At the r2SCAN level, an O atom (bonded to 1 In and 2 Ga; 3.51 Å from the defect) at an O vacancy holding one H (charge -1; as H on metal; the missing O was bonded to 1 In, 1 Ga and 1 Zn; nearest metals Zn at 1.5 Å, Ga at 2.0 Å, In at 2.8 Å, In at 3.2 Å and Ga at 3.3 Å) in a-InGaZnO4 obtained at a quenching rate of 270 K ps⁻¹ (remark: not checked against measurements; a learned potential made the glass; it may ionize in a larger cell; metals trap two of the electrons, and in HSE06 such forms are almost never as stable as charge +1; without the cell's charged background, about 0.2 eV higher per unit of positive charge; with the core hole its sign may differ) shows a ΔEB(O 1s, initial state) with respect to the pristine-film O average of 0.04 eV and an initial-state oxygen 1s core-electron binding energy minus that of the same atom without the defect of 0.04 eV. According to PBE0-D3(BJ)//ωB97X-D3(BJ), the electron-induced heterolytic cleavage SnFBr → SnF⁺ + Br⁻ in the gas phase (remark: not checked against measurements) has a thermochemical threshold at 0 K of 7.52 eV. According to PBEsol, substitutional nickel on the aluminum site in Al3Zr intermetallic [I4/mmm] (D0_23-ordered, aluminum site at Wyckoff 4e) (remark: not checked against measurements) has an E_f − E_f,min for Ni sites, Al-rich limit bounded by zero native defect formation energy of 1.19 eV, an E_f − E_f,min for Ni sites, Zr-rich limit bounded by zero native defect formation energy of 0.42 eV and a formation energy above that of the most favorable Ni site, for chemical potentials at the middle of their allowed range of 0.42 eV. At the transition-state theory on HSE06-D3(BJ)//r²SCAN+rVV10 level, the reaction Hf(MeCp)2Me(OMe) → Hf(MeCp)2(OMe)* + Me* (Hf(MeCp)2Me(OMe) = methoxo(methyl)bis(methylcyclopentadienyl)hafnium) on amorphous HfO2 surface bearing 6.7 OH groups per nm² (1.19 nm² slab cell, gas phase at 10 Pa) (remark: r2SCAN+rVV10 missed its lab check on sticking probabilities; a lower path may exist; one patch of a glass that a learned potential made; other bonds change too; the product can fall back, so it assumes a further step that takes 1 s; with estimated vibrations) shows a log10 of the site-normalised net rate (s⁻¹) at 150 °C, parallel reactions not considered of -10.0, a log10 of the site-normalised net rate (s⁻¹) at 250 °C, parallel reactions not considered of -7.6, a log10 of the site-normalised net rate (s⁻¹) at 350 °C, parallel reactions not considered of -7.7 and a log10 of the site-normalised net rate (s⁻¹) at 450 °C, parallel reactions not considered of -9.0.